compound; case; functional; remark; stable charge across the gap of In0.5Ga0.5As [e]
an As vacancy near the interface of Al2O3 on As-terminated In0.5Ga0.5As(001); 6.8 Å into the In0.5Ga0.5As from interface 1, the upper As-terminated (001) face of In0.5Ga0.5As against Al2O3, at a site bonded to 2 Ga + 2 In; HSE06; "one site in one model; shallow levels aren't counted"; 1